DFT results

formula, symmetry, case, theory, remark, result
FePd3, I4/mmm, -, DFT (PBEsol), -, D(E) averaged from about 0.2 eV below to about 0.2 eV above E_F 0.733 states/eV per atom; average v_F 3.057 10⁵ m/s; spin polarization near the Fermi level -41.18 %; Hill-averaged shear modulus G_H 73.25 GPa; polycrystalline Young's modulus (Hill) 195.8 GPa; elastic constant C11 247.5 GPa
Ni2TaAl3, Cmmm, on the lattice of Ti2TaAl3, HISS, without LO-TO splitting, highest-frequency Γ mode without LO–TO splitting 313 cm⁻¹